Simulation summary

Within PBEsol, Ag3CuPt8 (P-4m2) (remark: doubtful) is found to have a D(E) averaged from about 0.4 eV below to about 0.4 eV above EF of 0.411 states/eV per atom.
Within PBEsol, MoSi3C4 (P1) is found to have a D(E) averaged from about 0.4 eV below to about 0.4 eV above EF of 0.351 states/eV per atom.
Within r²SCAN, a neutral P vacancy in La3Rh9P2 (P-3m1) (28-atom cell) is found to have a D(E) averaged from about 0.4 eV below to about 0.4 eV above EF of 0.796 states/eV per atom.
A Sc atom occupying a Nb lattice site (ScNb) in C40 NbSi2 (16.7% Sc) was studied in r²SCAN, where its D(E) averaged from about 0.4 eV below to about 0.4 eV above EF equals 0.253 states/eV per atom.
Within r²SCAN, a Mg atom occupying a Si lattice site (MgSi) in FeB-type TiSi (12.5% Mg) is found to have a D(E) averaged from about 0.4 eV below to about 0.4 eV above EF of 0.516 states/eV per atom.
Within HISS, RhCa2N2 (I4/mmm) (remark: doubtful: the cells may be in different spin or electronic states, so their differences needn't come from the stated change) is found to have a D(E) averaged from about 0.4 eV below to about 0.4 eV above EF of 0.475 states/eV per atom.
A neutral Au-on-Sn antisite (AuSn) in Sn2AuPd9 (P4/mmm) (24-atom cell) was studied in rev-vdW-DF2, where its D(E) averaged from about 0.4 eV below to about 0.4 eV above EF equals 0.879 states/eV per atom.
Within r²SCAN+rVV10, Cd substituting for Sc in MgScNiCu (F-43m) (1 in 8) is found to have a D(E) averaged from about 0.4 eV below to about 0.4 eV above EF of 0.570 states/eV per atom.
Within LDA, an Al atom occupying a Mg lattice site (AlMg) (next to 12 Mg) in BiCuMg14 (P-6m2) (2.38% Al) is found to have a D(E) averaged from about 0.4 eV below to about 0.4 eV above EF of 0.390 states/eV per atom.
Within r²SCAN, a Pt atom occupying a Co lattice site (PtCo) (14-fold site) in Al5Co2RhRu2 (P1) (1 in 6) is found to have a D(E) averaged from about 0.4 eV below to about 0.4 eV above EF of 0.330 states/eV per atom.
W3Ta2S5Se5 (Cm) was studied in optB86b-vdW, where its D(E) averaged from about 0.4 eV below to about 0.4 eV above EF equals 0.258 states/eV per atom.
Within HSE06, GaMn3Hf2 (R-3m) is found to have a D(E) averaged from about 0.4 eV below to about 0.4 eV above EF of 0.575 states/eV per atom.